First-principles data

## antipolar orthorhombic Pbca ZrO2 with a carbon cation fraction of 12.5%, stress-free, one quasi-random Zr28C4O64 cell
DFT-PBEsol results
remark: not checked against measurements
shortest cell edge in the pseudocubic setting: 5.019 Å
pseudocubic lattice parameter bpc, with apc ≤ bpc ≤ cpc: 5.115 Å
max(apc, bpc, cpc): 5.281 Å

## 3C-SiC (F-43m) with B on 0.926% of the Si sites (4.5×10²⁰ cm⁻³), periodic array of neutral dopants, at the undoped r2SCAN lattice, no spin-orbit coupling
TASK on r2SCAN geometries results
remark: not checked against measurements
theoretical forbidden energy gap of the dopant-free host: 1.990 eV

## the second transition state in the aqueous cleavage of the Si-H bond of Si(SiH3)F2-H (a cluster model of silicon) by F⁻, 3 further explicit waters, etchant at 1 mol/L, associative path; at this point: Si-H breaks and 3 H transfers
B3LYP-D4/C-PCM results
interatomic distance r(Si-H) for the bond to the departing group: 1.637 Å
magnitude of the imaginary frequency ν‡: 371 cm⁻¹

## amorphous InGaZnO4 with 6.9 OH per nm², surface Ga atom (bonded to 5 O; 2.1 Å below the adsorbate-free surface's top heavy atom) beside intact adsorbed InCl3, coverage 0.86 per nm²
PBEsol ΔSCF on r2SCAN+rVV10 geometries results
remark: its lab check passed, but had no case like this; one small patch, and a learned potential made the glass; the surface is metastable, as it has a lower form; partly dissociated, with a bond stretched by over 18%; its calibration, in a metal, may not carry over; a bond of the surface opens
Ga 2p3/2 core ionization energy (relative to the vacuum level of the surface with no adsorbate, calibrated using one experimental peak): 1121.63 eV

## loss of one H atom from adsorbed N2H4 to the Ir(111) surface, leaving NH2NH* and H*, at a NH precoverage of 3.9 per nm², 1.03 nm² cell
rev-vdW-DF2 results
remark: this method missed its lab check on clean surfaces' barriers; the layer has a lower arrangement that the search missed; the search may have missed a lower arrangement of the layer; any barrier to entering the layer is left out
transition-state energy relative to the gas-phase reactant: -0.53 eV

## gaseous BClBr, name: bromochloroboron
binary-encounter-Bethe (BEB) theory on Hartree-Fock orbitals with an ωB97M-V threshold results
remark: not checked against measurements
total electron impact ionisation cross-section at 10 eV: 0.174 Å²
total electron impact ionisation cross-section at 12 eV: 0.406 Å²
total electron impact ionisation cross-section at 15 eV: 1.43 Å²
total electron impact ionisation cross-section at 20 eV: 3.61 Å²
total electron impact ionisation cross-section at 30 eV: 6.40 Å²
total electron impact ionisation cross-section at 50 eV: 8.45 Å²

## atomic B adsorbed on Al-terminated θ-CuAl2(001)
optB88-vdW//rev-vdW-DF2 results
remark: the same calculation in rev-vdW-DF2 missed its lab check
ΔE_form (ref. BH3(g) and H2(g)): -0.33 eV

## H-transfer step from adsorbed CHCHCHCHCHCH to the Co(0001) surface, CHCHCHCHCHCH* → CHCHCHCHCHC* + H*
rev-vdW-DF2 results
remark: this method missed its lab check
activation energy from the adsorbed reactant: 0.46 eV

## hydrolytic cleavage of the germanium–tellurium bond of the GeTe model compound GeH2(OH)-TeGeH3 by H2O in an aqueous medium, 3 further explicit waters, in pure water, direct path with no adduct
ωB97M-V/C-PCM//B3LYP-D4 results
remark: this method missed its lab check
ΔGRC relative to isolated reactants (T = 25 °C): 17.0 kJ mol⁻¹
ΔG(separated reactants → TS, 25 °C) for concerted Ge–O formation, Ge–Te cleavage and H transfer: 70.4 kJ mol⁻¹
ΔG(separated reactants → product complex) at 25 °C: 62.4 kJ mol⁻¹

## interstitial O in amorphous In-Ga-Zn oxide (In:Ga:Zn = 2:1:3), at a site where it rests at charge 0 as a peroxide ion, with O bonded to Zn at 1.99 Å, Zn at 2.01 Å, Zn at 2.41 Å, and O bonded to Zn at 2.05 Å, Zn at 2.18 Å, In at 2.27 Å, Fermi level at the conduction band minimum, against ½O2
DFT-HSE06 results
remark: a learned potential made the glass; not checked against measurements, and a related check on crystals missed; one site in one model; includes a lasting rearrangement of the glass
ΔEf (charge 0): 0.87 eV
ΔEf (charge -2): -0.19 eV

## La on Si's site in a stack of amorphous SiO2 between Ru(0001) electrodes with 1.1 more O per nm², 4.5 Å from the electrode's outer plane at interface 1, in the amorphous SiO2, at a site bonded to 4 O, 10.5×10¹³ per cm²
DFT-r2SCAN results
remark: one site in one model; the defect moves or rebonds away from this site; includes another atom's leaving its site
equilibrium defect charge state at the electrode's Fermi level: -1 e
Bader electrons gained by the electrode from the defect: -0.58
Bader charge on La: 2.19 e
d(La–O), shortest bond of the La atom: 2.17 Å

## amorphous 1:1:2 indium-gallium-zinc oxide, O atom (bonded to 1 Ga and 2 Zn; 2.95 Å from the defect) at interstitial H (charge -1; as a hydroxyl; nearest metals Zn at 2.4 Å, Zn at 2.4 Å, Zn at 2.5 Å, Ga at 2.8 Å and In at 3.0 Å)
LAK on r2SCAN geometries results
remark: such values missed their lab check; a learned potential made the glass; it may ionize in a larger cell; metals trap two of the electrons, and in HSE06 such forms are almost never as stable as charge +1
nuclear quadrupole coupling constant C_Q of ¹⁷O: 5.80 MHz

## amorphous In-Ga mixed oxide with a molar In-to-Ga ratio of 3:1, O atom (bonded to 3 In and 1 Ga; to 3 In without the defect; 3.38 Å from the defect) at an O vacancy (charge +2; the missing O was bonded to 3 In and 1 Ga; nearest metals Ga at 1.9 Å, In at 2.3 Å, In at 2.5 Å, In at 2.5 Å and In at 3.4 Å)
LAK on r2SCAN geometries results
remark: such values missed their lab check; a learned potential made the glass; includes a lasting rearrangement of the glass
nuclear quadrupole coupling constant C_Q of ¹⁷O: -1.91 MHz

## monoclinic (P21/c) ZrO2, clamped to the polar phase's (101) plane at -2% biaxial strain, in its own lowest orientation
r2SCAN+rVV10 results
remark: not checked against measurements; the monoclinic phase is strongly distorted
average clamped static dielectric constant: 27.9
static permittivity normal to the film (at fixed strain, with its long axis at about 45° to the film's normal, its twofold axis in the film's plane and the normal within its acute angle): 24.5
average high-frequency dielectric constant ε∞: 4.87
lowest principal static κ at fixed strain: 17.3
median principal value of the static relative permittivity tensor, constant strain: 24.6
greatest principal value of the static relative permittivity tensor at zero strain change: 41.9

## fluorinated anatase TiO2(101) with an F coverage of 10.3 nm⁻², ligand transfer F* + TiCl4 → Cl* + TiFCl3, which hands Cl to a top Ti atom (originally bonded to 4 O and 2 F), 1.16 nm² cell
RPBE//r2SCAN+rVV10 results
remark: r2SCAN+rVV10 missed its lab check on barriers; a lower path may exist
activation energy Ea, referenced to the adsorbed state: 1.22 eV
ΔETS (relative to the separated reactants): 1.49 eV
reverse activation barrier relative to the adsorbed products: 1.08 eV
overall energy barrier, desorption included (largest energy rise from any state to any later state): 1.49 eV

## V_O defect in amorphous In-Ga-Zn oxide, In/Ga/Zn = 3/1/2, 168-atom sample no. 2, Fermi level at the conduction band minimum, against ½O2
HISS results
remark: a learned potential made the glass; not checked against measurements
formation energy at the most stable site in charge state +2: 2.84 eV
formation energy at the most stable site in charge state 0: 2.52 eV